[HSE06] Si-for-Al substitution at a threefold Al bonded to three N, close to the interface between Si3N4 and the polar faces of Al0.25Ga0.75N, Al0.25Ga0.75N side of interface 1 with Si3N4 (Al0.25Ga0.75N(0001), metal polarity), distance 0.7 Å (remark: one site in one model; shallow levels aren't counted; the defect moves or rebonds away from this site): stable charge with the Fermi level at the VBM of Al0.25Ga0.75N = 2 e, stable charge with the Fermi level at the CBM of Al0.25Ga0.75N = 0.00 e